gaseous Al(N(CH3)2)2F / ωB97X-D3(BJ) / total dipole moment: 2.02 D
gaseous TaCl2(NH2)3 / PBE0-D3(BJ) / permanent dipole moment: 1.15 D / E(HOMO): -7.65 eV / calculated HOMO–LUMO gap: 5.24 eV / zero-point vibrational energy: 208.3 kJ mol⁻¹ / standard molar entropy S°_m(298 K): 411 J/(mol K) / strongest IR band position (harmonic): 513 1/cm
gaseous In(SH)3 / PBE0-D3(BJ) / permanent dipole moment: 0.01 D / E(HOMO): -7.64 eV / calculated HOMO–LUMO gap: 5.81 eV / zero-point vibrational energy: 72.1 kJ mol⁻¹ / standard molar entropy S°_m(298 K): 375 J/(mol K) / strongest IR band position (harmonic): 369 1/cm
gaseous CoCp(CO)(PF3) / PBE0-D3(BJ) / permanent dipole moment: 2.77 D / E(HOMO): -6.20 eV / calculated HOMO–LUMO gap: 5.08 eV / zero-point vibrational energy: 275.6 kJ mol⁻¹ / standard molar entropy S°_m(298 K): 449 J/(mol K) / strongest IR band position (harmonic): 2107 1/cm
isolated neutral O–Ca diatomic system, lowest electronic state found, positive if the Ca end is positive / scalar-relativistic r2SCAN / μ(R = 0.35 Å): 1.26 D / μ(R = 0.4 Å): -0.51 D / μ(R = 0.45 Å): -1.80 D / μ(R = 0.5 Å): 0.56 D / μ(R = 0.6 Å): -0.20 D / μ(R = 0.7 Å): -0.19 D
isolated neutral Co–Nb diatomic system, lowest electronic state found, positive if the Nb end is positive / scalar-relativistic r2SCAN / μ(R = 2 Å): 1.57 D
gaseous PCl2(OiPr) / PBE0-D3(BJ) / permanent dipole moment: 2.45 D / E(HOMO): -7.87 eV / calculated HOMO–LUMO gap: 7.03 eV / zero-point vibrational energy: 269.7 kJ mol⁻¹ / standard molar entropy S°_m(298 K): 395 J/(mol K) / strongest IR band position (harmonic): 1028 1/cm
isolated neutral Ba–Hg diatomic system, lowest electronic state found, positive if the Hg end is positive / scalar-relativistic r2SCAN / μ(R = 0.4 Å): -1.54 D / μ(R = 0.45 Å): -2.43 D / μ(R = 0.5 Å): -2.69 D / μ(R = 0.6 Å): -2.47 D / μ(R = 0.7 Å): -1.02 D / μ(R = 0.8 Å): 2.16 D
gaseous RuO3 / ωB97X-D3(BJ) / total dipole moment: 0.00 D
gaseous Ti(MeCp)(OH)3 / PBE0-D3(BJ) / permanent dipole moment: 1.90 D / E(HOMO): -6.98 eV / calculated HOMO–LUMO gap: 6.07 eV / zero-point vibrational energy: 398.5 kJ mol⁻¹ / standard molar entropy S°_m(298 K): 454 J/(mol K) / strongest IR band position (harmonic): 3968 1/cm
gaseous MoHCl, name: chlorohydridomolybdenum / ωB97M-V without VV10//ωB97X-D3(BJ) / permanent dipole moment: 3.79 D
gaseous WH(NH2)(CO)5 / ωB97X-D3(BJ) / total dipole moment: 1.06 D
gaseous HfCl(NH3), name: amminechlorohafnium / ωB97M-V without VV10//ωB97X-D3(BJ) / permanent dipole moment: 7.56 D
gaseous MoMe(CO)3, name: tricarbonyl(methyl)molybdenum / ωB97M-V without VV10//ωB97X-D3(BJ) / permanent dipole moment: 1.94 D
gaseous TiCpF3, name: (cyclopentadienyl)trifluorotitanium / ωB97M-V without VV10//ωB97X-D3(BJ) / permanent dipole moment: 3.81 D
an isolated pair of neutral Ag and I atoms, lowest electronic state found, positive if the I end is positive / scalar-relativistic r2SCAN / μ(R = 0.35 Å): -2.98 D / μ(R = 0.4 Å): -3.37 D / μ(R = 0.45 Å): -3.69 D / μ(R = 0.5 Å): -0.28 D / μ(R = 0.6 Å): -0.25 D / μ(R = 0.7 Å): 0.71 D
gaseous PtF, name: platinum monofluoride / ωB97M-V without VV10//ωB97X-D3(BJ) / permanent dipole moment: 4.03 D
gaseous LaCl3(NH3) / PBE0-D3(BJ) / permanent dipole moment: 2.98 D / E(HOMO): -8.47 eV / calculated HOMO–LUMO gap: 7.06 eV / zero-point vibrational energy: 106.1 kJ mol⁻¹ / standard molar entropy S°_m(298 K): 414 J/(mol K) / strongest IR band position (harmonic): 306 1/cm
isolated neutral Ba–Bi diatomic system, lowest electronic state found, positive if the Bi end is positive / scalar-relativistic r2SCAN / μ(R = 0.9 Å): 0.00 D / μ(R = 1 Å): -1.34 D / μ(R = 1.1 Å): -2.08 D / μ(R = 1.2 Å): -2.50 D / μ(R = 1.3 Å): -4.08 D / μ(R = 1.4 Å): -4.52 D
gaseous GeMe3(OMe) / PBE0-D3(BJ) / permanent dipole moment: 1.57 D / E(HOMO): -7.22 eV / calculated HOMO–LUMO gap: 6.93 eV / zero-point vibrational energy: 397.9 kJ mol⁻¹ / standard molar entropy S°_m(298 K): 423 J/(mol K) / strongest IR band position (harmonic): 1130 1/cm
gaseous Ga(OMe) / PBE0-D3(BJ) / permanent dipole moment: 0.71 D / E(HOMO): -7.15 eV / calculated HOMO–LUMO gap: 6.11 eV / zero-point vibrational energy: 105.9 kJ mol⁻¹ / standard molar entropy S°_m(298 K): 297 J/(mol K) / strongest IR band position (harmonic): 1187 1/cm
gaseous RuCpH(CO), name: carbonyl(cyclopentadienyl)hydridoruthenium / ωB97M-V without VV10//ωB97X-D3(BJ) / permanent dipole moment: 2.81 D
gaseous Ti(OtBu)3, name: tris(tert-butoxo)titanium / ωB97M-V without VV10//ωB97X-D3(BJ) / permanent dipole moment: 1.19 D
an isolated pair of neutral O and Ga atoms, lowest electronic state found, positive if the Ga end is positive / scalar-relativistic r2SCAN / μ(R = 0.125 Å): 3.58 D / μ(R = 0.15 Å): 3.28 D / μ(R = 0.2 Å): -3.06 D / μ(R = 0.25 Å): -2.16 D / μ(R = 0.3 Å): 0.27 D / μ(R = 0.35 Å): 1.50 D